r-BS (R-3m), temperature: 300, carriers: holes, doping: 19 by r²SCAN => electronic dielectric constant supplied to AMSET 5.9